Cd on Ti's site at the top of the slip by 1/3[-12-10] on (10-10) in Ti (P63/mmc) was studied in PBEsol on r2SCAN geometries (remark: not checked against measurements), where its segregation energy (on the site nearest the fault plane, negative if bound) equals -0.058 eV and its segregation energy (on the lowest site near the fault, negative if bound) equals -0.140 eV. Re_Ag at the (111) CTB in Ag (Fm$\bar{3}$m) was studied in r2SCAN (remark: not checked against measurements), where its segregation energy (on the site nearest the fault plane, negative if bound) equals 0.063 eV and its segregation energy (on the lowest site near the fault, negative if bound) equals 0.012 eV.